Computed values

1. magnesium fluoride (P4₂/mnm), rutile-type structure, in tension along [001], other stresses relaxed: HSE06 on r2SCAN geometries (remark: past the first instability in r2SCAN; on a coarse k-mesh that may miss the band edges) Eg at the highest stress reached with r2SCAN 7.81 eV
2. non-crystalline In-Zn oxide of metal composition In:Zn = 1:2, O atom (neighbours Zn at 1.93 Å (which has 4 O), In at 2.05 Å (5 O), In at 2.13 Å (6 O); 3.23 Å from the defect) at an O vacancy (charge +2; the missing O was bonded to 3 Zn; nearest metals Zn at 2.1 Å, Zn at 2.2 Å, Zn at 2.8 Å, Zn at 2.8 Å and Zn at 3.2 Å), 1 eV broadening, energy scale calibrated to ZnO's measured peak: LAK with a full core hole on r2SCAN geometries (remark: not checked against measurements; a learned potential made the glass) σ_peak (O K-edge absorption, 1st of 2 peaks) 0.66 Mb, O K-edge absorption cross section at the 2nd of 2 peaks 0.93 Mb
3. beta-gallium oxide (C2/m), selenium dopant on an oxygen site, threefold (two octahedral Ga neighbors) O site, charge +2, Se relaxed off the site, no free-carrier scattering, 1e20 defects/cm³, averaged over directions: r2SCAN + T-matrix and Boltzmann transport (remark: this method missed its lab check on dopants that give free carriers; the defect's scattering is probably a little low) lattice thermal conductivity κL at 300 K including only the force-constant perturbation of the defect 13.8 W/m-K
4. Si₂H₆* → SiH₃SiH₂* + H* step on Co/Si-terminated CoSi(100) carrying 3.2 preadsorbed N,N'-dimethylacetamidinate (Me-amd) ligands per nm², 1.56 nm² cell, Me-amd: N,N'-dimethylacetamidinate: r2SCAN+rVV10//rev-vdW-DF2 (remark: the same calculation in rev-vdW-DF2 missed its lab check on clean surfaces' barriers; the layer has a lower arrangement that the search missed; the slab's lower magnetic state isn't used) apparent activation energy relative to the gas-phase reactant -1.25 eV
5. NiCl₂(ad) → NiCl(ad) + Cl(ad) on Al/Ni-terminated NiAl(110) precovered with CH₃CH(CH₂)CH₃ at 3.2 × 10¹⁴ cm⁻², 0.94 nm² cell: harmonic transition-state theory on optB88-vdW//rev-vdW-DF2 (remark: the same calculation in rev-vdW-DF2 missed its lab check on clean surfaces' barriers; any barrier to entering the layer is left out) log10 of the probability of reaction per impinging gas molecule at 300 °C, provided the layer does not block it 0.0
6. c-boron nitride, chromium dopant on a boron site, charge +1, spin 1, about Td symmetry, nucleus: N with 3 B at 1.56 Å and 1 Cr at 1.77 Å, 1.77 Å from the atom with the most spin, mean of 4 alike: HSE p-orbital spin population in the atom's PAW sphere -0.034 electrons
7. I-precovered Rh(111) (3.8 I per nm²) with adsorbed Rh(CH₂CHCH₂)₂, 1.57 nm² cell: r2SCAN+rVV10//rev-vdW-DF2 (remark: the same calculation in rev-vdW-DF2 missed its lab check on clean surfaces; the clean surface was searched harder than the layer; the slab's lower magnetic state isn't used; the clean surface's cell may differ in width) adsorption energy relative to that on the clean surface (positive = destabilized) 0.69 eV
8. GaAs(110), with one OH on each top Ga and one H on each top As, band of the rock of CH3 bonded to Si (the highest in wavenumber of 3 such; 3 modes per cell) at the reacting site after the step O-H* + SiMe3(NMe2) → O-SiMe3* + HNMe2, 1.4 nm² cell: r2SCAN+rVV10 (remark: the product may have lower forms) harmonic band position averaged over modes with intensities as weights 854 cm-1, harmonic wavenumber with deuterium substituted for hydrogen 728 cm-1
9. Si–Si scission by NH₂O⁻(aq) at SiF₂-Si in a Si(100) cluster model (edge site, H-terminated Si10 cage), 3 further explicit waters, etchant at 1 mol/L, associative path: r2SCAN-D4/SMD//B3LYP-D4 (remark: this method missed its lab check) G_rel of the 1st intermediate (adduct, T = 25 °C, referenced to separated reactants) -43.8 kJ/mol, Gibbs free energy of TS2 (Si–O bond formation) relative to the separated reactants at 25 °C -12.0 kJ/mol, second-intermediate free energy referenced to the free reactants (adduct, 25 °C) -21.9 kJ/mol, Gibbs free energy of the third intermediate (adduct) relative to the separated reactants at 25 °C -46.8 kJ/mol, Gibbs energy of the fourth intermediate relative to the separated reactants, with the bond broken and a new group on the center, 25 °C -55.6 kJ/mol, ΔG (separated reactants → TS5, H transfer, T = 25 °C) -60.7 kJ/mol
10. 6-cation-layer unsupported (101) slab of anatase TiO₂ (space group I41/amd), 2×1 cell, bare, doped with 2 Y for Ti and 1 O vacancy per 39 Å² cell, dopants in the second cation layer: r2SCAN+rVV10 (remark: not checked against measurements) solution energy (taking up bixbyite Y2O3 and giving off rutile TiO2) 0.832 eV per Y, change in vacuum-level discontinuity on dopant incorporation (surface near the dopants minus remote surface) -0.45 eV
11. GaN(0001), with three F for every four top Ga atoms, after adsorbing 1.9 HF per nm², reaction HF(g) → HF(surface, split or whole), 1.05 nm² cell: HSE06//r2SCAN+rVV10 (remark: not checked against measurements; a rebuilt layer, which a real surface needn't reach; the polar slab has an unscreened field) mean energy change of the reaction on going from zero to this coverage -1.28 eV, average ΔE of reaction over the coverage range from 1.0 per nm² to the present coverage -1.68 eV
12. a single Ir adatom at a B step (with a triangular microfacet), with Sn in every second site of its edge, of Ir(111): transition-state theory on r2SCAN+rVV10 (remark: this method missed its lab check on barriers; the search for paths was incomplete; the adatom is metastable, as it's lower once it enters or rearranges the surface; a saddle lies slightly off the traced path; the added element's arrangement is assumed; the prefactor is assumed, and may be tenfold off) frequency per pathway of exchange descent at the step edge at 25 °C 2.4e+06 s⁻¹, frequency per pathway of exchange descent at the step edge at 100 °C 3.7e+07 s⁻¹, frequency per pathway of exchange descent at the step edge at 250 °C 8.7e+08 s⁻¹, frequency per pathway of exchange descent at the step edge at 400 °C 5e+09 s⁻¹
13. amorphous indium gallium zinc oxide with an atomic ratio of In:Ga:Zn = 2:3:1, O atom (neighbours Ga at 1.89 Å (which has 5 O), Zn at 2.12 Å (5 O), In at 2.24 Å (6 O), In at 2.33 Å (6 O)), defect-free, quenched sample 3, 1 eV broadening, energy scale calibrated to ZnO's measured peak: r2SCAN with half a core hole (remark: not checked against measurements; a learned potential made the glass) σ_peak (O K-edge absorption, 1st of 2 peaks) 1.09 Mb, O K-edge absorption cross section at the 2nd of 2 peaks 1.21 Mb
14. amorphous In-Zn oxide (In:Zn = 1:1), O atom (neighbours Zn at 1.94 Å (which has 4 O), In at 2.13 Å (5 O), In at 2.24 Å (5 O), In at 2.24 Å (6 O)), defect-free, quenched sample 6, 1 eV broadening, energy scale calibrated to ZnO's measured peak: r2SCAN with half a core hole (remark: such values missed their lab check; a learned potential made the glass) oxygen K-edge XAS onset (0.25 Mb cross-section threshold) 531.44 eV, center of gravity of the O K-edge absorption from 528 to 548 eV 538.34 eV, position of the 1st of 4 absorption peaks at the O K edge 533.7 eV, O K-edge absorption peak energy (2nd of 4 peaks) 537.8 eV, photon energy at the 3rd of 4 O K-edge absorption maxima 540.3 eV, X-ray absorption peak energy Ep (O K edge, 4th of 4 peaks) 545.3 eV
15. the gas-phase ligand exchange Ru(CH3)Cp(CO)2 + SiH3N(CH3)2 → Ru(N(CH3)2)Cp(CO)2 + SiH3CH3: ωB97M-V//ωB97X-D3(BJ) (remark: not checked against measurements) enthalpic barrier at 298 K from infinitely separated reactants along the singlet reaction path 242.0 kJ/mol
16. SiCl₃/NiSi₂(111) (Si-terminated, Si precoverage 13.0 nm⁻²), 1.15 nm² cell: RPBE//rev-vdW-DF2 (remark: the same calculation in rev-vdW-DF2 missed its lab check on clean surfaces; the surface itself rearranges) formation energy (gas-phase references: HCl, SiH₄, H₂) -2.56 eV, adsorption energy relative to that on the clean surface (positive = destabilized) -0.25 eV